{"compound": "amorphous Ga-Zn oxide (Ga:Zn = 5:1)", "system": "Ga atom (bonded to 4 O; to 5 O without the defect; 2.39 Å from the defect) at an O vacancy (charge 0; the missing O was bonded to 3 Ga; nearest metals Ga at 1.5 Å, Ga at 1.7 Å, Ga at 2.4 Å, Ga at 3.1 Å and Ga at 3.4 Å)", "method": "HSE06 on r2SCAN geometries", "remark": "such values missed their lab check; a learned potential made the glass", "gallium-71 quadrupolar coupling C_Q [MHz]": -27.0}
{"compound": "H at a regular Si–Si bond near the interface of SiO2 on Si0.5Ge0.5(001) held at the Si lattice constant by strain", "system": "at a depth of 1.6 Å in the Si0.5Ge0.5 from interface 1", "method": "DFT (r2SCAN)", "remark": "one site in one model; not checked against measurements", "H dissociation energy to an interstitial site 8.4 Å into Si0.5Ge0.5, E_F at E_V of Si0.5Ge0.5 (positive if bound) [eV]": 0.41}
{"compound": "Ti–O bond cleavage in the titanium silicate cluster model Ti(OSiH3)2(OH)–OSiH3 by HF with H3O⁺ in aqueous solution", "system": "3 extra explicit H2O, [preassociated etchant] = 1 M, via initial coordination of the entering group to the metal", "method": "PBE0-D3(BJ)/SMD//B3LYP-D4", "remark": "this method missed its lab check; the change with temperature is unreliable; the metal has fewer neighbors than in many solids, so may react far more easily than its film; the metal may hold too few waters; ωB97M-V's barriers on metals are below measured ones; forms with a further bridge, which can be much lower, were left out", "lg(k/s⁻¹) per bond from Eyring theory at 80 °C and c(preassociated etchant) = 1 mol/L": 7.8}
{"compound": "amorphous In-Ga oxide (In:Ga = 1:1)", "system": "O atom (bonded to 3 In; 3.53 Å from the defect) at an O vacancy holding one H (charge -1; as H on metal; the missing O was bonded to 3 In and 1 Ga; nearest metals Ga at 1.5 Å, In at 2.4 Å, In at 2.4 Å, In at 2.5 Å and Ga at 3.6 Å)", "method": "LAK on r2SCAN geometries", "remark": "such values missed their lab check; a learned potential made the glass; it may ionize in a larger cell; metals trap two of the electrons, and in HSE06 such forms are almost never as stable as charge +1", "¹⁷O quadrupole coupling constant (C_Q) [MHz]": 2.91}